Computed values

## anatase-type TiO2–SnO2 superlattice with (100) stacking, repeating sequence of 3 then 1 cation planes, unstressed cell
HSE06 on r²SCAN+rVV10 geometries results
remark: not checked against measurements
energy relative to 0.75 anatase TiO2 + 0.25 rutile SnO2: 114.0 meV per formula unit